{"formula": "surface-fluorinated α-Al2O3(0001), 15.3 F nm⁻²", "case": "ligand transfer F* + SnCl4 → Cl* + SnFCl3, which hands Cl to a top Al atom (originally bonded to 3 O and 3 F), periodic surface cell, 1.37 nm² in area", "xc": "r²SCAN+rVV10", "remark": "not checked against measurements", "initial-state adsorption energy E_ads (negative values indicate binding) [eV]": -0.36, "reaction energy from the separated reactants to the separated products, in the surface's lowest form found [eV]": 1.47}
{"formula": "hydrogen-terminated germanium (111) with one Ge-H bond per top-layer atom", "case": "etch step (*Ge)Ge(OH)3 + HF(g) → *GeH + GeF(OH)3(g) (HF breaking the last Ge-Ge back bond; once the site has reacted with 2 H2O), simulation box with 1.25 nm² in-plane area", "xc": "RPBE//r²SCAN+rVV10", "remark": "not checked against measurements", "binding energy of the reactant to the surface (negative if bound) [eV]": -0.30}
{"formula": "bare Ag(111)", "case": "reaction NH3 → NH2* + H* (dissociative adsorption), 1.15 nm² cell", "xc": "r²SCAN+rVV10", "remark": "not checked against measurements", "binding energy before reaction (negative if bound) [eV]": -0.58, "energy of the product relative to the separated reactants [eV]": 0.78, "reaction energy at the most stable site found, from separated reactants to product [eV]": 0.66}
{"formula": "(0001) face of beta-Si3N4 bearing 6.0 fluorine atoms and 6.0 NH groups per square nanometer", "case": "etch step (*N)2SiF2 + H2O(g) → (*N)SiF2(OH) + *NH (H2O breaking the Si-N back bond; once the site has reacted with 1 HF; the site also has a dative bond to *NH2), simulation box with 1.50 nm² in-plane area", "xc": "r²SCAN+rVV10", "remark": "not checked against measurements", "binding energy of the reactant to the surface (negative if bound) [eV]": -0.43}
{"formula": "silanol-terminated SiO2(101) in the α-cristobalite structure, α_OH = 4.9 OH/nm² (single silanols only)", "case": "reaction O-HfCl3* + AcOH → O-HfCl2(OAc)* + HCl (co-reactant's ligand exchange; following O-H* + HfCl4 → O-HfCl3* + HCl; the grafted Hf is bonded to one O and one OH of the surface), slab model with a 1.63 nm² lateral cell", "xc": "r²SCAN+rVV10", "remark": "not checked against measurements", "binding energy before reaction (negative if bound) [eV]": -1.32, "energy change on going from the separated reactants to the separated products [eV]": -0.36}
{"formula": "hydrogen-terminated silicon (110) with one Si-H bond per top-layer atom", "case": "etch step (*Si)(*SiH)Si(OH)2 + H2O(g) → (*SiH)Si(OH)3 + *SiH (H2O breaking the Si-Si back bond; once the site has reacted with 1 H2O), simulation box with 1.25 nm² in-plane area", "xc": "RPBE//r²SCAN+rVV10", "remark": "not checked against measurements", "binding energy of the reactant to the surface (negative if bound) [eV]": -0.20, "E(product) − E(separated reactants) [eV]": -1.45}
{"formula": "otherwise bare β2(2×4)-reconstructed GaAs(001) surface", "case": "reaction AsH3(g) + CH3* → AsH2* + CH4(g) (exchange with a surface group; the molecule's H atom bonds to the surface group's C atom, and the rest of the molecule stays on the surface) at a surface Ga atom at the trench's edge, As-H at a neighbouring site, 2.55 nm² periodic surface cell", "xc": "RPBE//r²SCAN+rVV10", "remark": "not checked against measurements", "binding energy before reaction (negative if bound) [eV]": 0.04, "energy change on going from the separated reactants to the separated products [eV]": -0.32, "overall reaction energy at the best site found, separated reactants to separated products [eV]": -0.84, "pre-desorption reaction energy, from separated reactants to adsorbed products [eV]": -0.15, "energy of desorption of the gaseous product [eV]": -0.17}
{"formula": "hydroxylated hexagonal La2O3(0001), with 10.0 OH per nm²", "case": "reaction O-Ta(NtBu)(NEt2)2* + H2O → O-Ta(NtBu)(NEt2)(OH)* + HNEt2 (co-reactant's ligand exchange; following O-H* + Ta(NtBu)(NEt2)3 → O-Ta(NtBu)(NEt2)2* + HNEt2; the grafted Ta is bonded to one O and one OH of the surface), 1.20 nm² cell", "xc": "rev-vdW-DF2//r²SCAN+rVV10", "remark": "not checked against measurements", "binding energy before reaction (negative if bound) [eV]": -0.75, "energy change on going from the separated reactants to the separated products [eV]": -0.39, "overall reaction energy at the best site found, separated reactants to separated products [eV]": -0.59, "pre-desorption reaction energy, from separated reactants to adsorbed products [eV]": -0.79, "energy of desorption of the gaseous product [eV]": 0.40}
{"formula": "otherwise hydrogen-covered 4H-SiC(11-20)", "case": "reaction H(g) + F* → HF(g) (abstraction by a radical) at a surface Si atom, C-H at a neighbouring site, 1.07 nm² periodic surface cell", "xc": "RPBE//r²SCAN+rVV10", "remark": "not checked against measurements", "binding energy before reaction (negative if bound) [eV]": 0.07, "energy change on going from the separated reactants to the separated products [eV]": 0.33, "pre-desorption reaction energy, from separated reactants to adsorbed products [eV]": 0.19, "energy of desorption of the gaseous product [eV]": 0.13}
{"formula": "SnF4 surface with (001) orientation", "case": "ligand transfer F* + SiCl3(CH3) → Cl* + SiFCl2(CH3), which hands Cl to a top Sn atom (originally bonded to 6 F), periodic surface cell, 1.65 nm² in area", "xc": "ωB97M-V//r²SCAN+rVV10", "remark": "not checked against measurements", "initial-state adsorption energy E_ads (negative values indicate binding) [eV]": -0.41, "energy change of reaction, separated reactants to products after desorption [eV]": -0.87, "energy of the adsorbed product state with respect to the separated reactants [eV]": -1.31, "ΔE_des of the gaseous product [eV]": 0.45}
{"formula": "InF3 surface with (01-12) orientation", "case": "ligand transfer F* + Si(CH3)3(NMe2) → NMe2* + SiF(CH3)3, which hands NMe2 to a top In atom (originally bonded to 6 F), periodic surface cell, 1.17 nm² in area", "xc": "r²SCAN+rVV10", "remark": "not checked against measurements", "initial-state adsorption energy E_ads (negative values indicate binding) [eV]": -1.13, "energy change of reaction, separated reactants to products after desorption [eV]": -0.83, "energy of the adsorbed product state with respect to the separated reactants [eV]": -0.72}
{"formula": "fluorinated bixbyite Y2O3(111), F areal density 3.1 × 10¹⁴ cm⁻²", "case": "ligand transfer F* + TiCl4 → Cl* + TiFCl3, which hands Cl to a top Y atom (originally bonded to 3 O and 3 F), periodic surface cell, 1.94 nm² in area", "xc": "rev-vdW-DF2//r²SCAN+rVV10", "remark": "not checked against measurements; the reagent may bind far more strongly at the surface's O", "initial-state adsorption energy E_ads (negative values indicate binding) [eV]": -2.11}